First-principles data

According to ωB97M-V//ωB97X-D3(BJ), gaseous MoMeCl5 (name: pentachloro(methyl)molybdenum) (remark: not checked against measurements; far from the other functionals) has an adiabatic EA of 4.50 eV and a vertical electron detachment energy of the anion of 4.64 eV. At the r2SCAN-D4//ωB97X-D3(BJ) level, gaseous Ir(MeCp)(C4H6) (name: (butadiene)(methylcyclopentadienyl)iridium) (remark: not checked against measurements; the ion is at best metastable) shows an EA_ad (rearranged anion structure) of -0.61 eV and a VDE (rearranged anion) of 1.34 eV. At the r2SCAN-D4//ωB97X-D3(BJ) level, gaseous C2H5Br (name: bromoethane) (remark: not checked against measurements) shows an adiabatic EA (anion relaxes to weakly associated fragments) of 0.68 eV and a VDE (anion optimizes to a loose complex of fragments) of 3.50 eV. According to ωB97M-V//ωB97X-D3(BJ), gaseous CoCl(PH3) (name: chloro(phosphine)cobalt) (remark: not checked against measurements) has an adiabatic EA of 0.66 eV. At the r2SCAN-D4//ωB97X-D3(BJ) level, gaseous GeMe3(NCO) (name: (isocyanato)trimethylgermane) (remark: not checked against measurements; the ion is at best metastable; a dipole-bound anion wouldn't show in this basis) shows an adiabatic EA of -0.60 eV. According to PBE0-D3(BJ)//ωB97X-D3(BJ), gaseous HfCp(OH)3 (name: (cyclopentadienyl)trihydroxohafnium) (remark: not checked against measurements; the ion is at best metastable) has an adiabatic EA of -0.75 eV and a vertical electron detachment energy of the anion of 1.09 eV. According to PBE0-D3(BJ)//ωB97X-D3(BJ), gaseous CrH (name: chromium monohydride) (remark: not checked against measurements; a ground state's spin is unsure) has an adiabatic EA of 0.37 eV and a vertical electron detachment energy of the anion of 0.38 eV. According to ωB97M-V//ωB97X-D3(BJ), gaseous GaMe2(NEtMe) (name: (ethylmethylamido)dimethylgallium) (remark: not checked against measurements; the ion is at best metastable) has an adiabatic EA of -0.23 eV and a vertical electron detachment energy of the anion of 0.61 eV. At the CCSD(T)//ωB97X-D3(BJ) level, gaseous Bi(vinyl)3 (name: trivinylbismuth) (remark: not checked against measurements; the ion is at best metastable) shows an adiabatic EA of -0.22 eV and a vertical electron detachment energy of the anion of 0.51 eV. At the r2SCAN-D4//ωB97X-D3(BJ) level, gaseous HfH(iPr)3 (name: hydridotriisopropylhafnium) (remark: not checked against measurements; the ion is at best metastable) shows an adiabatic EA of -0.11 eV and a vertical electron detachment energy of the anion of 0.55 eV. According to B2GP-PLYP-D3(BJ)//ωB97X-D3(BJ), gaseous MnI(CO)5 (name: pentacarbonyliodomanganese) (remark: not checked against measurements; spin-contaminated) has an adiabatic EA of 1.54 eV. At the CCSD(T)//ωB97X-D3(BJ) level, gaseous SiEtCl3 (name: trichloro(ethyl)silane) shows an adiabatic EA of 0.21 eV.